{"formula": "IrBiS(100) surface", "sg": "Pca21", "case": "9.2 Å thick film", "xc": "HSE06", "calculated energy band gap [eV]": 0.42}
{"formula": "L12 Pt3In", "sg": "Pm-3m", "case": "(311) surface, 7.2 Å film", "xc": "HSE06", "calculated energy band gap [eV]": 0.00, "lab value": "bulk Pt3In (Cu3Au type, Pm-3m): band gap 0 eV (a metal, no gap)"}
{"formula": "AgIBr2", "sg": "C2/m", "case": "(100) surface, 3.7 Å film", "xc": "HSE06", "calculated energy band gap [eV]": 1.98}
{"formula": "double perovskite Cs2NaLaCl6", "xc": "HSE06@PBE", "calculated energy band gap [eV]": 6.70}
{"formula": "Ca6NiAs2", "sg": "P-62m", "xc": "PBEsol+DMFT", "calculated energy band gap [eV]": 0.00}
{"formula": "Au6CuIn2", "sg": "P42/mnm", "case": "(001) surface, 6.0 Å film", "xc": "HSE06", "calculated energy band gap [eV]": 0.00}
{"formula": "Zr3ScFeCo3", "sg": "C2/c", "xc": "PBEsol+DMFT", "calculated energy band gap [eV]": 0.00}
{"formula": "La2Rh3Hg", "sg": "R-3m", "xc": "OFR2", "calculated energy band gap [eV]": 0.00}
{"formula": "ScHf4Rh5(110) surface", "sg": "P4/mmm", "case": "4.6 Å thick film", "xc": "r2SCAN+SOC", "calculated energy band gap [eV]": 0.00}
{"formula": "ScSbSe3", "sg": "P21/m", "xc": "HISS", "calculated energy band gap [eV]": 1.35}
{"formula": "TiVRuSi2", "sg": "Pmc21", "xc": "WC", "calculated energy band gap [eV]": 0.00}
{"formula": "CaS2C2O6F6", "sg": "R-3", "xc": "r2SCAN+D3(BJ)", "calculated energy band gap [eV]": 7.34}
{"formula": "Al2BP2As(100) surface", "sg": "I-4m2", "case": "5.5 Å thick film", "xc": "HSEsol", "calculated energy band gap [eV]": 0.00}
{"formula": "MnPt3Cu(010) surface", "sg": "Cmcm", "case": "9.2 Å thick film", "xc": "r2SCAN", "remark": "not the ground state", "calculated energy band gap [eV]": 0.00}
{"formula": "Li4ZnN2(11-20) surface", "sg": "R-3m", "case": "9.0 Å thick film", "xc": "HSEsol", "calculated energy band gap [eV]": 2.20}
{"formula": "CaTi2WO8(100) surface", "sg": "C2/m", "case": "10.5 Å thick film", "xc": "HISS", "calculated energy band gap [eV]": 3.88}
{"formula": "TiVRhGa(110) surface", "sg": "F-43m", "case": "6.5 Å thick film", "xc": "HSE06", "calculated energy band gap [eV]": 0.00}
{"formula": "K2MnI6", "sg": "Fm-3m", "xc": "N12", "calculated energy band gap [eV]": 0.00}
{"formula": "Cd3Zn2Se2Te3(11-20) surface", "sg": "R3m", "case": "4.4 Å thick film", "xc": "HISS", "calculated energy band gap [eV]": 3.14}
{"formula": "BaMgAuAg(11-20) surface", "sg": "R3m", "case": "9.5 Å thick film", "xc": "HSE06", "calculated energy band gap [eV]": 0.00}
{"formula": "NiCu2Al(100) surface", "sg": "I-4m2", "case": "9.1 Å thick film", "xc": "r2SCAN", "calculated energy band gap [eV]": 0.00}
{"formula": "Ti4GaC2Se(11-20) surface", "sg": "P-6m2", "case": "7.8 Å thick film", "xc": "HSE06", "calculated energy band gap [eV]": 0.00}
{"formula": "Ba2AuP(110) surface", "sg": "Fm-3m", "case": "8.3 Å thick film", "xc": "HSE03", "calculated energy band gap [eV]": 0.57}
{"formula": "BaPd2Au(10-10) surface", "sg": "R-3m", "case": "6.7 Å thick film", "xc": "r2SCAN", "calculated energy band gap [eV]": 0.00}